First-principles data

- dissociation of adsorbed Si3H8 into SiH3SiH2SiH2* and H* on Si-terminated TaSi2(10-12) bearing 3.9 N(CH3)2 per nm², supercell area of 1.53 nm²: harmonic transition-state theory on optB88-vdW//rev-vdW-DF2 (remark: the same calculation in rev-vdW-DF2 missed its lab check on clean surfaces' barriers; the surface itself rearranges; the layer rearranges into a higher form than its reference, and a lower one may exist; an adsorbed state may be short-lived) common logarithm of the rate constant of the back reaction in s⁻¹ per site, at 300 °C and unit coverages 5.3
- Si3H8* → SiH3SiH2* + SiH3* on tetragonal MoSi2(112) (Si-terminated) with 1.8 C6H6/nm² preadsorbed, supercell area of 1.65 nm²: harmonic transition-state theory on r2SCAN+rVV10//rev-vdW-DF2 (remark: the same calculation in rev-vdW-DF2 missed its lab check on clean surfaces' barriers; an adsorbed state may be short-lived; only an estimate, as no saddle converged) common logarithm of the rate constant of the back reaction in s⁻¹ per site, at 300 °C and unit coverages -2.9
- surface step SiH3N(C(CH3)(NCH3))(CH3)* → Me-amd* + SiH3* on the Ni/Si-terminated NiSi(010) surface (axes b < a < c), Me-amd: N,N'-dimethylacetamidinate: harmonic transition-state theory on r2SCAN+rVV10//rev-vdW-DF2 (remark: the same calculation in rev-vdW-DF2 missed its lab check on barriers; a pose with a barely broken bond is lower; it probably has a faster way to split) common logarithm of the rate constant of the back reaction in s⁻¹ per site, at 300 °C and unit coverages 0.2
- surface reaction O3_ads → O2_ads + O_ads on Ir(111) with 7.8 × 10¹⁴ cm⁻² of preadsorbed CO, supercell area of 1.03 nm²: harmonic transition-state theory on RPBE//rev-vdW-DF2 (remark: the layer rearranges into a higher form than its reference, and a lower one may exist; no saddle, as the path falls straight to the products) common logarithm of the rate constant of the back reaction in s⁻¹ per site, at 300 °C and unit coverages -3.5, log10(sr) at 300 °C, with sr the reactive sticking coefficient without blocking by the layer 0.0